## SrPdSnSb (No. 63), Sn-119 Moessbauer spectrometry
r2SCAN+rVV10 results
chemical isomer shift of tin relative to SnO2 or CaSnO3: 1.88 mm/s
Mössbauer quadrupole splitting of tin: 1.18 mm/s
electric field gradient Vzz at Sn: -14.3 ×10²¹ V/m²
Sn quadrupolar asymmetry parameter ηQ: 0.04

## Ga4Bi3As (No. 215)
r2SCAN+rVV10 results
theoretical energy band gap: 0.00 eV